DFT results

r2SCAN + T-matrix gives Ge on In's site in zinc-blende InP (F-43m) (charge +1) (remark: not checked against measurements; the defect's scattering is probably a little low; a charged defect's resonance can depend on the cell's size) a lowest phonon scattering resonance frequency (sharp or broad) from phase-shift analysis of 2.9 THz.
r2SCAN + T-matrix gives the point defect Ni$_\text{Hf}$ in m-HfO$_{2}$ (charge -2, 2 unpaired electrons) (remark: not checked against measurements; the defect's scattering is probably a little low; a charged defect's resonance can depend on the cell's size; leaves out scattering by the defect's spin or reorientation; the host's anharmonic force constants fit less well than usual) a lowest phonon scattering resonance frequency (sharp or broad) from phase-shift analysis of 4.3 THz.
PBEsol (partly with r2SCAN force constants) + T-matrix predicts that Li on Zn's site in ZnInGaO4 (R3m) (ordered model, charge -1) (remark: not checked against measurements; the defect's scattering is probably a little low; a charged defect's resonance can depend on the cell's size; the real, disordered material conducts heat much less well) has a lowest phonon scattering resonance frequency (sharp or broad) from phase-shift analysis of 4.7 THz.
PBEsol (partly with r2SCAN force constants) + T-matrix gives Be on Ga's site in beta-Ga2O3 (C2/m) (tetrahedral Ga site, charge +1) (remark: not checked against measurements; the defect's scattering is probably a little low; a charged defect's resonance can depend on the cell's size) a lowest phonon scattering resonance frequency (sharp or broad) from phase-shift analysis of 2.8 THz.
r2SCAN + T-matrix predicts that Zn on C's site in C (Fd-3m) (charge -2) (remark: not checked against measurements) has a lowest phonon scattering resonance frequency (sharp or broad) from phase-shift analysis of 8.1 THz.
PBEsol (partly with r2SCAN force constants) + T-matrix predicts that F on As's site in cubic BAs (F-43m) (neutral, F relaxed off the site) (remark: not checked against measurements; from a small supercell, whose images affect the defect strongly) has a lowest phonon scattering resonance frequency (sharp or broad) from phase-shift analysis of 3.4 THz.
PBEsol (partly with r2SCAN force constants) + T-matrix gives the point defect Ti$_\text{Si}$ in β-Si$_{3}$N$_{4}$ (neutral) (remark: not checked against measurements; this method makes the pure crystal's conductivity far too high) a lowest phonon scattering resonance frequency (sharp or broad) from phase-shift analysis of 5.1 THz.
r2SCAN + T-matrix predicts that the point defect O$_\text{i}$ in α-GaN (neutral) (remark: not checked against measurements; rough, as an atom is too loosely held to be harmonic) has a lowest phonon scattering resonance frequency (sharp or broad) from phase-shift analysis of 2.9 THz.
PBEsol (partly with r2SCAN force constants) + T-matrix predicts that S on O's site in wurtzite BeO (P63mc) (neutral) (remark: not checked against measurements) has a lowest phonon scattering resonance frequency (sharp or broad) from phase-shift analysis of 8.4 THz.
HSE06 (partly with r2SCAN force constants) + T-matrix gives a vacancy on As's site in zinc-blende InAs (F-43m) (charge +3) (remark: not checked against measurements; the defect's scattering is probably a little low; a charged defect's resonance can depend on the cell's size; a lower structure may have been missed; this charge state may not be the stable one) a lowest phonon scattering resonance frequency (sharp or broad) from phase-shift analysis of 1.6 THz.
r2SCAN + T-matrix predicts that La on Sn's site in rutile SnO2 (P42/mnm) (charge -1) (remark: not checked against measurements; the defect's scattering is probably a little low; a charged defect's resonance can depend on the cell's size) has a lowest phonon scattering resonance frequency (sharp or broad) from phase-shift analysis of 1.1 THz.
r2SCAN + T-matrix predicts that interstitial O in zinc-blende GaAs (F-43m) (neutral) (remark: not checked against measurements; rough, as an atom is too loosely held to be harmonic; its structure depends on the supercell's size) has a lowest phonon scattering resonance frequency (sharp or broad) from phase-shift analysis of 0.68 THz.
PBEsol (partly with r2SCAN force constants) + T-matrix predicts that Ru on C's site in 3C-SiC (F-43m) (neutral) (remark: not checked against measurements; from a small supercell, whose images affect the defect strongly) has a lowest phonon scattering resonance frequency (sharp or broad) from phase-shift analysis of 3.0 THz.
HSE06 (partly with r2SCAN force constants) + T-matrix gives Hf on Mg's site in MgO (Fm-3m) (charge +1, 1 unpaired electron) (remark: not checked against measurements; the defect's scattering is probably a little low; a charged defect's resonance can depend on the cell's size; leaves out scattering by the defect's spin or reorientation) a lowest phonon scattering resonance frequency (sharp or broad) from phase-shift analysis of 3.8 THz.
HSE06 (partly with r2SCAN force constants) + T-matrix predicts that the point defect Ir$_\text{Ge}$ in diamond-cubic Ge (charge -1) (remark: not checked against measurements; rough, as its electronic state depends on the k-points; rough, as an atom is too loosely held to be harmonic; the force constants are rough) has a lowest phonon scattering resonance frequency (sharp or broad) from phase-shift analysis of 0.65 THz.
PBEsol (partly with r2SCAN force constants) + T-matrix gives the point defect P$_\text{O}$ in bixbyite In$_{2}$O$_{3}$ (Ia$\bar{3}$, No. 206) (charge +3, P relaxed off the site, like an interstitial beside a vacancy) (remark: not checked against measurements; the defect's scattering is probably a little low; a charged defect's resonance can depend on the cell's size) a lowest phonon scattering resonance frequency (sharp or broad) from phase-shift analysis of 1.5 THz.